Task: estimate the r2SCAN+SOC result for Se substituting for As (site 3 of 3) in Sc6PAs5 (space group C2/m) (1 in 20).
Answer: DOS near EF (about ±0.4 eV) 0.127 states/eV per atom

Q: What does HLE16 give for a (001) slab of AuSrP (space group P213, no. 198) (9.8 Å thick film)?
A: The computed Eg (direct) is 1.170 eV.

Task: estimate the r2SCAN result for Co5RuGe2Si (space group Amm2).
Answer: theoretical density 8.783 g/cc, ⟨dNN⟩ 2.364 angstrom, a-axis lattice constant 2.810 angstrom, lattice parameter b 11.61 angstrom, c lattice constant 6.599 angstrom and average distance between Ru and its 12 nearest neighbours 2.650 angstrom

Q: What does PBEsol give for magnesium-site lutetium (Lu_Mg) in ilmenite TiMgO3 (1 out of 8)?
A: The net μ_spin per cell is 1 Bohr magnetons and the highest spin magnetic moment among all atomic sites is 0.227 Bohr magnetons.

Task: estimate the HISS result for MoNb2TaC2 (space group P3m1, no. 156).
Answer: DOS near EF (about ±0.4 eV) 0.273 states/eV per atom

Q: What does HSE06 give for a (001)-oriented film of GdP (thickness: approx. 8 Å)?
A: The computed Eg is 0.0 eV.

Q: What does HSE06 give for the (010) surface of Rb2H2Te (space group C2/c) (11.8 Å film)?
A: The computed Eg (direct) is 2.904 eV.

Task: estimate the rev-vdW-DF2 result for In2Te5 (space group C2/m, no. 12).
Answer: E_f -0.2 eV per atom
As measured, In2Te5 (phase not stated) has a formation enthalpy of -175.3 kJ/mol, or -0.2596 eV/atom (298.15 K).

Q: What does r2SCAN give for GaCo5 (space group C2/m, no. 12)?
A: The average volume per atom is 11 Å3/atom.

Q: What does HISS give for the (001) surface of Zr4TaN4 (space group I4/m) (6.9 Å film) (remark: doubtful: it includes the strain energy of another functional's geometry)?
A: The surface energy γ is 1.8 J/m^2.

Task: estimate the SCAN+rVV10 result for a (001) slab of CuNiTe (space group P4/nmm, no. 129) (5.8 Å thick film) (remark: doubtful: the k-mesh, or the interpolation on it, may be too coarse).
Answer: DOS near EF (about ±0.2 eV) 0.823 states/eV per atom

Q: What does PET-OMAD-S (machine-learned potential) give for a neutral rhodium vacancy defect (v_Rh) (next to 6 Ga and 3 Mg) in GaRhMg (space group P31m, no. 157) (27-site supercell, all Δμ = 0 relative to the elemental phases)?
A: The formation energy is 1.1 eV.